Computed values

compound & symmetry & system & theory & result \\
\hline
Be4ZrN4 & Cmcm & - & HSE06 & complexity factor of the holes in HSE06 2.8; hole mass in HSE06, in the lightest direction 1.11 mₑ; hole mass in HSE06, in the heaviest direction 1.74 mₑ; least vertical distance from the holes' band to the next, near its edge, in HSE06 0.02 eV; assured complexity factor of the holes in HSE06 1.0; assured density-of-states mass of the holes in HSE06 1.11 mₑ \\
La2Co2Si2I & I4/mmm & - & r²SCAN & volume 22.6 Å³/atom \\
Tl2TeO6 & P321 & - & HSE06 & theoretical band gap 0.98 eV \\
Li3Ca2PN4 & C2/m & - & HSEsol & theoretical least direct gap 3.20 eV; density 2.92 g/cm³; energy above competing phases 32 meV/atom \\
Li2TlMgSbSe4 & Cm & (1 1 3) slab & r2SCAN+rVV10 & surface energy 0.39 J/m2 \\
AlTa3N4 & P63/mmc & - & r²SCAN & net moment 0.00 μB/atom \\
Si15C13O4 & I-4m2 & - & G0W0 from r2SCAN & theoretical band gap by G0W0 3.01 eV \\
ZrGa2 & Cmmm & (3 1 1) slab & r²SCAN & work function 4.23 eV \\